MgZrAu2Zn2 in P-3m1 by r²SCAN -> ε2 at 0.5 eV excluding the intraband (Drude) term 70, ε2 at 0.75 eV excluding the intraband (Drude) term 33, ε2 at 1 eV excluding the intraband (Drude) term 18, ε2 at 1.25 eV excluding the intraband (Drude) term 11, ε2 at 1.5 eV excluding the intraband (Drude) term 10, ε2 at 2 eV excluding the intraband (Drude) term 14
Au4GaBi5 in C2/m by r²SCAN+rVV10 -> N(EF) including spin-orbit coupling 0.35 per eV per atom
Sr2PdGa3Ge4 in P-4m2 by r²SCAN -> mean Bader atomic volume of strontium 19.2 Å3, mean Bader atomic volume of palladium 22.4 Å3, mean Bader atomic volume of gallium 18.9 Å3, mean Bader atomic volume of germanium 23.1 Å3
PtBr in R-3m by r²SCAN+rVV10 -> mean Bader atomic volume of platinum 17.5 Å3, mean Bader atomic volume of bromine 26.5 Å3
AsIO5 in Cc by r²SCAN -> formation energy per atom -0.67 eV/atom
Ca2PaH8 in Immm by r²SCAN -> partial DOS of Ca 3d states at EF per eV and Ca atom 0.049, partial DOS of Pa 6d states at EF per eV and Pa atom 0.19, partial DOS of Pa 5f states at EF per eV and Pa atom 1.26, partial DOS of H 1s states at EF per eV and H atom 0.002
Nb6SnTe in Pm-3 by r²SCAN -> reflectance (λ = 450 nm) 56 %, reflectance (λ = 550 nm) 59 %, reflectance (λ = 633 nm) 57 %, reflectance (λ = 650 nm) 56 %
BaIrCuZn in R3m by r²SCAN -> shear modulus of elasticity 25.2 GPa, modulus of elasticity 67.5 GPa, Poisson's ratio σ 0.34, volumetric mass density 8.37 g/cc, bulk modulus of elasticity 66.9 GPa, A^U 2.8